Simulation summary

The neutral point defect V_Cu (site 3 of 5) in orthorhombic SrMgCu10 [Pmmm] (calculated in a cell of 24 atoms) was studied in MS-PBEl, where its near-Fermi-level density of states (DOS, window half-width ≈ 0.4 eV) equals 0.333 states/eV per atom. Within AM05, K at the Rb position in C15 Bi$_2$Rb (with 12.5% potassium) (remark: doubtful: the k-mesh, or the interpolation on it, may be too coarse) is found to have a near-Fermi-level density of states (DOS, window half-width ≈ 0.4 eV) of 0.303 states/eV per atom. Within r2SCAN, a neutral O vacancy in Zr4C3O [Cmmm] (32-atom cell) is found to have a mean outward displacement of first-shell atoms from the defect site of 0.034 Å and a max. displacement of host atoms of 0.047 Å. Within mBEEF, a neutral Te-on-Ti antisite (9-fold site) in Ti3Te2 [I4/mmm] (45-atom cell, Ti-rich) (remark: doubtful: it includes the strain energy of another functional's geometry) is found to have a formation energy E_f of 1.8 eV. rhombohedral V3Mo2 [R-3m] was studied in MS-B86bl (remark: doubtful: it includes the strain energy of another functional's geometry), where its E_f equals -0.1 eV atom⁻¹. Within revPBE0, the point defect P_N (next to 4 Sc and 2 Y) in monoclinic Y2Sc5AlN8 [C2/m] (1/16 substitution) is found to have a calculated widest band gap in the vicinity of the Fermi level of 1.599 eV and a calculated gap between the highest occupied and lowest unoccupied levels of 1.599 eV. Within r2SCAN, the neutral point defect V_S (site 1 of 5) in a sheet of Ta2Mo3S10 (30-atom supercell, referenced to the pure elements) is found to have a formation energy E_f of 2.9 eV. The point defect Na_Sn in Heusler MnCo2Sn (1/8 substitution) was studied in r2SCAN, where its near-Fermi-level density of states (DOS, window half-width ≈ 0.4 eV) equals 0.756 states/eV per atom, its spin polarisation near the Fermi level equals -19.34 %, its total magnetization of the cell equals 41.08 μ_B and its highest spin magnetic moment among all atomic sites equals 3.430 μ_B. Within B1WC, Mo substituting for V in KVCl6 [F-43m] (1 in 4) (remark: doubtful) is found to have a calculated widest band gap in the vicinity of the Fermi level of 0.803 eV and a calculated gap between the highest occupied and lowest unoccupied levels of 0.803 eV. orthorhombic ScZr2In3 [Cmmm] was studied in PBEsol, where its near-Fermi-level density of states (DOS, window half-width ≈ 0.2 eV) equals 0.779 states/eV per atom, its Hill shear modulus equals 48.35 GPa, its VRH-averaged elastic modulus E equals 123.7 GPa, its Hill-averaged Poisson ratio equals 0.279, its longitudinal sound velocity v_l (polycrystalline) equals 4.606 km s⁻¹ and its speed of sound (shear waves, polycrystal) equals 2.550 km s⁻¹. Within PBEsol, monoclinic Cd2ZnHgSe2Te2 [Cm] is found to have a crystallographic density D_x of 6.320 g/cc, a mean nearest-neighbour (NN) spacing of 2.630 Å, a lattice parameter a of 28.86 Å, a b-axis lattice constant of 4.359 Å, a cell length c of 7.585 Å and a conventional-cell β of 95.29 deg. Within r2SCAN+D3(BJ)-ATM, the point defect Re_Hf in cotunnite hafnia [Pnma] (1/8 substitution) is found to have a total magnetization of the cell of 3 μ_B.